With GGA-PBEsol, we obtain for tetragonal Pb2FeNbO6 (P4/mmm, tetragonal) (on the lattice of Ba2FeNbO6) a magnetization M of 0.4 Bohr magnetons per atom. Measurements on FeB (Pnma) find a saturation moment per atom of 0.56 μB (extrapolated to 0 K). With LDA, we obtain for orthorhombic iron monoboride (Pnma, orthorhombic) a magnetization M of 0.5 Bohr magnetons per atom. With GGA-PBE, we obtain for hexagonal TaV6Sn6 (P6/mmm, hexagonal) a magnetization M of 0.0 Bohr magnetons per atom. Calculations on tetragonal Ru4Co3Ni (P4/mmm, tetragonal) with GGA-PBEsol yield a magnetization M of 0.7 Bohr magnetons per atom. With WC, we obtain for cubic Fe3Au (Pm-3m, cubic) a magnetization M of 2.0 Bohr magnetons per atom. When FePd (disordered fcc, Fm-3m) is measured, the saturation moment per atom is 1.5 μB (298 K, atomically disordered). With revPBE, we obtain for cubic iron palladium (Pm-3m, cubic) (remark: not the ground state) a magnetization M of 1.7 Bohr magnetons per atom. With PBE+U, we obtain for Pb2RuMnO6 (I4/m) a magnetization M of 0.2 Bohr magnetons per atom. With r²SCAN, we obtain for triclinic SrV2P4O14 (P-1, triclinic) (+1.5% uniaxial strain along [010]) a magnetization M of 0.2 Bohr magnetons per atom. With GGA-PBE, we obtain for rhombohedral Ta4Mo2RuCo (R-3m, rhombohedral) (+2% biaxial strain in the (0001) plane, other dimensions held) a magnetization M of 0.1 Bohr magnetons per atom. With r²SCAN, we obtain for orthorhombic In3CrMn2O9 (Cmcm, orthorhombic) a magnetization M of 0.7 Bohr magnetons per atom. With PBE+U, we obtain for Ruddlesden–Popper Sr3V2O7 a magnetization M of 0.0 Bohr magnetons per atom. With BLYP, we obtain for cubic NiCu (Pm-3m, cubic) (remark: doubtful) a magnetization M of 0.1 Bohr magnetons per atom. With PBEsol+U, we obtain for rhombohedral lanthanum vanadite (R-3c, rhombohedral) a magnetization M of 0.4 Bohr magnetons per atom. With PBE+U, we obtain for orthorhombic Li2Ni2SnO6 (Cmce, orthorhombic) a magnetization M of 0.2 Bohr magnetons per atom. Calculations on CuFeCl4 (Cmmm) with GGA-PBE yield a magnetization M of 0.8 Bohr magnetons per atom. Calculations on tetragonal Cu4CoPtNi2 (P4/mmm, tetragonal) with GGA-PBEsol yield a magnetization M of 0.3 Bohr magnetons per atom. Calculations on orthorhombic RbFeZr2O6 (Amm2, orthorhombic) (on the lattice of KFeZr2O6) with GGA-PBEsol yield a magnetization M of 0.5 Bohr magnetons per atom. With GGA-PBEsol, we obtain for orthorhombic V3CrO8 (Cmmm, orthorhombic) (+1% biaxial strain in the (001) plane) a magnetization M of 0.4 Bohr magnetons per atom. With GGA-PBE, we obtain for monoclinic Co4B3 (C2/c, monoclinic) a magnetization M of 0.2 Bohr magnetons per atom. With GGA-PBEsol, we obtain for rhombohedral Bi2RuFeO6 (R3, rhombohedral) (+1.6% uniaxial strain along [0001]) a magnetization M of 0.4 Bohr magnetons per atom. Calculations on orthorhombic MgMn2Se3 (Cmcm, orthorhombic) with BLYP yield a magnetization M of 0.0 Bohr magnetons per atom. With r²SCAN, we obtain for orthorhombic Mn3Rh2O8 (Cmce, orthorhombic) a magnetization M of 0.8 Bohr magnetons per atom. With r²SCAN+rVV10, we obtain for tetragonal FeGa2Te4 (P-42m, tetragonal) (at 1.5 GPa) a magnetization M of 0.0 Bohr magnetons per atom. Experimentally, BiFeO3 (perovskite) has a saturation moment per atom of 0.01 μB (in a saturating field, 5 K, weak ferromagnetism of canted antiferromagnet, epitaxial film, SQUID magnetometry). With r²SCAN, we obtain for rhombohedral bismuth ferrite (R3m, rhombohedral) (at 4 GPa) a magnetization M of 0.8 Bohr magnetons per atom.